First-principles data

FePt3 (P6_3/mmc, #194), Vac_Pt[0], calculated in a cell of 24 atoms by HISS (remark: doubtful) → cell spin magnetic moment 30.36 Bohr magnetons
MgAg2GeS4 (Pmn2_1, #31), Sb_Ge, site fraction 1/4 by OFR2 → cell spin magnetic moment 1 Bohr magnetons, maximum atom-resolved spin moment 0.151 Bohr magnetons